| crystal | system | functional | remark | ground-state Bader charge of Cu [e] | net Bader charge of the core-ionized copper atom, core-hole charge included [e] |
|---|---|---|---|---|---|
| pristine copper (111) substrate | surface Cu atom (bonded to H and 9 Cu, and to Ge of the adsorbate; 0.1 Å above the adsorbate-free surface's top heavy atom; one of 2 alike) beside intact adsorbed GeH2, coverage 1.14 per nm² | r²SCAN on r²SCAN+rVV10 geometries | at best metastable, as a reacted form is lower | 0.03 | 0.54 |